DFT results

With MACE-MPA-0 (machine-learned potential), we obtain for YScSi2O7 in No. 5 a compression modulus of 141 GPa.

With PBE+D3(BJ), we obtain for TiCl4 in No. 13 a compression modulus of 12 GPa.